Calculated properties

Sr₃Zn₄Sn₄ intermetallic in Immm; r2SCAN+rVV10; volume per atom 26.0 Å³ per atom